Simulation summary

| Crystal | Space group | Theory | ΔE$_f$ [eV per atom] |
|---|---|---|---|
| C$_{17}$H$_{14}$N$_2$O$_2$ | P$\bar{1}$, No. 2 | r2SCAN+rVV10 | -0.07 |
| Ba3LuSb3 | C2/c | r2SCAN+rVV10 | -1.29 |
| NiPt$_2$Zn | P4/mmm, No. 123 | r²SCAN | -0.36 |
| Ta$_5$Nb$_6$Sb | Immm, No. 71 | r²SCAN | -0.05 |
| Pd6Au5Te | Immm | r²SCAN | -0.16 |
| CsNaZnTe$_2$ | C2/c, No. 15 | r2SCAN+rVV10 | -0.96 |
| CsKCdF$_4$ | I4mm, No. 107 | r²SCAN | -2.75 |
| Ba3Au2Sb2 | C2/m | r2SCAN+rVV10 | -0.99 |
| Na2LiMnH6 | Fm-3m | r²SCAN | -0.24 |
| K$_3$Y$_3$PuS$_8$ | R$\bar{3}$m, No. 166 | r2SCAN+rVV10 | -2.11 |
| RuZn$_2$ | I4$_1$/amd, No. 141 | r²SCAN | -0.09 |
| BaYMnTe$_4$ | P2$_1$/m, No. 11 | r2SCAN+rVV10 | -1.32 |
| C6H8ClN3O5 | P-1 | r2SCAN+rVV10 | -0.18 |
| SrSn2F11 | Cmmm | r²SCAN | -2.81 |
| KTlIn$_2$I$_4$ | P2/m, No. 10 | r2SCAN+rVV10 | -0.82 |
| LiMgInBr6 | P-31c | r2SCAN+rVV10 | -1.38 |
| Ti$_5$Os$_2$ | R$\bar{3}$m, No. 166 | r²SCAN | -0.51 |
| LaRh$_5$P$_3$ | Cmcm, No. 63 | r²SCAN | -0.98 |
| Y$_2$IrInC | P4/mmm, No. 123 | r²SCAN | -0.62 |
| Ti$_2$Nb$_4$C$_3$S$_3$ | C2/c, No. 15 | r²SCAN | -1.13 |
| KNaCe$_2$Se$_4$ | P2/m, No. 10 | r2SCAN+rVV10 | -1.97 |
| YMnGa6 | P4/mmm | r²SCAN | -0.32 |
| KNaAgP | P2$_1$/m, No. 11 | r2SCAN+rVV10 | -0.41 |
| PtCrSnO$_6$ | P4$_2$nm, No. 102 | r²SCAN | -1.52 |